Simulation summary

Within MACE-MPA-0 (machine-learned potential), Ti2V2Si2C (Cm) is found to have a bulk modulus of 152 GPa.